DFT results

1. WMoOF8 (Cm): HISS (remark: doubtful: the cells may be in different spin or electronic states, so their differences needn't come from the stated change) calculated band-gap energy 2.80 eV
2. Ga3AgRh2 (P4/mmm): GGA-PBEsol calculated band-gap energy 0.00 eV